| Formula | Symmetry | Theory | Result |
|---|---|---|---|
| CoPdZn6 intermetallic | P4/mmm, #123 | r2SCAN | shear modulus 46.4 GPa; Young's modulus 124 GPa; Poisson ratio 0.34; density 8.67 g/cm³; hydrostatic bulk modulus 126 GPa; universal anisotropy index 2.8 |
| Tl2Mn2InSe6 | C2/m | r2SCAN+rVV10 | plasma frequency 2.04 eV; rms Fermi velocity 3.47 ×10⁵ m/s; resistivity times mean free path 45.2 ×10⁻¹⁶ Ω m²; lowest plasma frequency 1.26 eV; highest plasma frequency 2.85 eV; resistivity times mean free path along best axis 26.3 ×10⁻¹⁶ Ω m² |
| Ni6PtCu5 intermetallic | Immm, #71 | r2SCAN | mean Bader charge (Ni) 0.05 e; mean Bader charge (Pt) -0.65 e; mean Bader charge (Cu) 0.07 e |
| CaZrIr intermetallic | P4/nmm, #129 | r2SCAN | colour CIELAB (L*) 70; colour CIELAB (a*) 3; colour CIELAB (b*) 9; colour CIELAB (C*) 10 |
| ZrNiAu intermetallic | I4mm, #107 | r2SCAN | shear modulus 56.3 GPa; Young's modulus 151 GPa; Poisson ratio 0.34; density 11.6 g/cm³; hydrostatic bulk modulus 162 GPa; universal anisotropy index 0.76 |
| bismuth iron gallium oxide (Bi2FeGaO6) | P21/c, #14 | r2SCAN+U | volume 11.9 Å³ per atom |
| SrCaZnP2 | Cmc21 | r2SCAN | elastic constant (C11) 137 GPa; elastic constant (C12) 29.0 GPa; elastic constant (C13) 22.6 GPa; elastic constant (C22) 56.6 GPa; elastic constant (C23) 30.9 GPa; elastic constant (C33) 69.9 GPa |
| Y8CAs3Se4 | R-3m, #166 | r2SCAN | interband ε2 (0.5 eV) 8.5; interband ε2 (0.75 eV) 4.2; interband ε2 (1 eV) 3.0; interband ε2 (1.25 eV) 3.0; interband ε2 (1.5 eV) 1.9; interband ε2 (2 eV) 1.8 |
| IrAuZn2 intermetallic | P4/mmm, #123 | r2SCAN | colour CIELAB (L*) 77; colour CIELAB (a*) -1; colour CIELAB (b*) 2; colour CIELAB (C*) 2 |
| Pt5Cu4Zn | P4/mmm | r2SCAN | mean Bader basin volume (Pt) 17.2 Å³; mean Bader basin volume (Cu) 10.1 Å³; mean Bader basin volume (Zn) 9.9 Å³ |
| barium rhodium arsenide (BaRh5As3) | Cmcm, #63 | r2SCAN | mean Bader charge (Ba) 1.32 e; mean Bader charge (Rh) -0.21 e; mean Bader charge (As) -0.09 e |
| strontium gallium molybdenum oxide (SrGaMoO5) | C2/c, #15 | r2SCAN+U | electrons per atom (filled shells, O 2p) 5.0; band centre from the valence band top (filled shells, O 2p) -3.73 eV |
| Pt5GeSi | P4/mmm, #123 | r2SCAN | reflectance (450 nm) 63 %; reflectance (550 nm) 64 %; reflectance (633 nm) 65 %; reflectance (650 nm) 65 % |
| Li4Ba3Si2N6 | C2/m, #12 | r2SCAN | electrons per atom (filled shells, Ba 5p) 5.9; band centre from the valence band top (filled shells, Ba 5p) -12.42 eV; electrons per atom (filled shells, Si 3p) 1.2; band centre from the valence band top (filled shells, Si 3p) -3.68 eV; electrons per atom (filled shells, N 2p) 4.7; band centre from the valence band top (filled shells, N 2p) -1.98 eV |
| Ruddlesden–Popper Li2SrTa2O7 | Cmcm, #63 | r2SCAN | bulk modulus 128 GPa |
| (NH4)4P2O7 | C2/c | r2SCAN+rVV10 | elastic constant (C11) 45.9 GPa; elastic constant (C12) 40.4 GPa; elastic constant (C13) 32.8 GPa; elastic constant (C22) 67.2 GPa; elastic constant (C23) 31.2 GPa; elastic constant (C33) 64.2 GPa |
| yttrium bismuth sulfide (Y4BiS2) | Cmcm, #63 | r2SCAN+rVV10 | resistivity times mean free path along worst axis 59.6 ×10⁻¹⁶ Ω m² |
| VNiIr2 intermetallic | P4/mmm, #123 | r2SCAN | mean interband ε2 from 800 to 2500 nm 59 |
| potassium lead lanthanum bromide (KPbLaBr6) | P-31c, #163 | r2SCAN+rVV10 | distance to the next valence band 0.00 eV |
| barium copper silicide (Ba3CuSi2) | Pnma, #62 | r2SCAN | mean Bader charge (Ba) 1.14 e; mean Bader charge (Cu) -0.44 e; mean Bader charge (Si) -1.48 e |
| strontium indium fluoride (SrInF5) | C2/c, #15 | r2SCAN | field gradient Vzz (Sr) -4.07 ×10²¹ V/m²; field gradient's asymmetry (Sr) 0.85; quadrupole coupling size (Sr) 30.0 MHz; highest NQR line (Sr) 4.69 MHz; field gradient Vzz (In) 10.9 ×10²¹ V/m²; field gradient's asymmetry (In) 0.79 |
| Hf2ZrFe2Pd2As4 | Pm, #6 | r2SCAN | field gradient Vzz (Zr) -4.62 ×10²¹ V/m²; field gradient's asymmetry (Zr) 0.22; quadrupole coupling size (Zr) 19.6 MHz; highest NQR line (Zr) 5.84 MHz |
| potassium scandium uranium selenide (K3Sc2USe6) | C2/m, #12 | HSE06 | calculated band gap 1.12 eV |
| TiTaMn2 intermetallic | Fm-3m, #225 | r2SCAN | mean Bader charge (Ti) 1.27 e; mean Bader charge (Ta) 0.47 e; mean Bader charge (Mn) -0.87 e |